DFT results

With the study of adsorption in BEEF-vdW (on RPBE's structures), we obtain for a (111)-oriented YOs2B2 surface (space group Fddd) a BEEF-vdW ensemble uncertainty in the N adsorption energy of 0.13 eV.